{"formula": "SiH2(NEt2)2 adsorbed on amorphous SiO2 with 4.1 Si-CH3 per nm²", "case": "molecular adsorption, coverage 0.69 nm⁻²", "xc": "RPBE-D3//r²SCAN+rVV10", "remark": "not checked against measurements; one small patch, and a learned potential made the glass", "adsorption energy (negative if bound) [eV]": -0.74}